Within r²SCAN, Pb5(PO4)3Br (P63/m) is found to have an occupation n_2p per O atom of 5.0, a centroid of the occupied O 2p PDOS (E_VBM = 0) of -2.92 eV, an occupation n_4p per Br atom of 5.4 and a centroid of the occupied Br 4p PDOS (E_VBM = 0) of -1.33 eV. orthorhombic Cr-Mn-Al compound Cr₂MnAl (Immm) was studied in r²SCAN, where its occupation n_3d per Cr atom equals 5.0, its normalized first moment of the occupied Cr 3d projected density of states about E_F equals -2.60 eV, its occupation n_3d per Mn atom equals 5.7, its normalized first moment of the occupied Mn 3d projected density of states about E_F equals -3.29 eV, its occupation n_3p per Al atom equals 2.7 and its normalized first moment of the occupied Al 3p projected density of states about E_F equals -3.60 eV. orthorhombic Sc-Co-Ga compound Sc₃CoGa (Fmmm) was studied in r²SCAN, where its occupation n_3d per Sc atom equals 1.9, its normalized first moment of the occupied Sc 3d projected density of states about E_F equals -1.66 eV, its occupation n_3d per Co atom equals 7.9, its normalized first moment of the occupied Co 3d projected density of states about E_F equals -1.92 eV, its occupation n_4s per Ga atom equals 1.2 and its normalized first moment of the occupied Ga 4s projected density of states about E_F equals -6.71 eV. orthorhombic O₂W was studied in r2SCAN+U, where its occupation n_5d per W atom equals 3.7, its centroid of the occupied W 5d PDOS (E_VBM = 0) equals -4.03 eV, its occupation n_2p per O atom equals 4.9 and its centroid of the occupied O 2p PDOS (E_VBM = 0) equals -4.86 eV.